Formula & Functional & Remark & Result \\
\hline
gas-phase reaction Sc(NH2)Br2 + NH3 → Sc(NH2)2Br + HBr & ωB97M-V//ωB97X-D3(BJ) & this method missed its lab check on transition metals' reaction enthalpies & reaction enthalpy at 298 K 105.3 kJ/mol; Gibbs energy of reaction at 100 °C and 1 bar 104.3 kJ/mol; Gibbs energy of reaction at 200 °C and 1 bar 103.3 kJ/mol; Gibbs energy of reaction at 300 °C and 1 bar 102.1 kJ/mol; Gibbs energy of reaction at 400 °C and 1 bar 100.7 kJ/mol \\
gas-phase conversion of MoI4 to Mo(SiCl3)I3 via silylation by SiHCl3 with release of HI & PBE0-D3(BJ)//ωB97X-D3(BJ) & not checked against measurements & reaction enthalpy at 298 K 81.8 kJ/mol \\